Simulation summary

With r2SCAN meta-GGA, we obtain for Na2PbPuS4 [#10] an average volume of sodium atoms by Bader partitioning of 9.8 Å3, an average volume of lead atoms by Bader partitioning of 24.0 Å3, an average volume of plutonium atoms by Bader partitioning of 19.2 Å3 and an average volume of sulfur atoms by Bader partitioning of 32.7 Å3.
With r2SCAN+rVV10, we obtain for Ba3SbO [Pm-3m] a reflectance (λ = 450 nm) of 31 %, a reflectance (λ = 550 nm) of 22 %, a reflectance (λ = 633 nm) of 11 % and a reflectance (λ = 650 nm) of 10 %.